Computed values

Crystal & Method & Vertical position of Ni above the clean surface's outermost atoms [Å] & Shift of Ni from its lattice site [Å] & Minimum Ni–Mo interatomic distance [Å] & net charge on nickel (Bader partitioning) [e] & Largest atomic displacement in the host lattice [Å] \\
\hline
Mo(111) slab with a single Ni-for-Mo substitution at 2.5 Å depth & rev-vdW-DF2 & -2.58 & 0.13 & 2.56 & -0.39 & 0.05 \\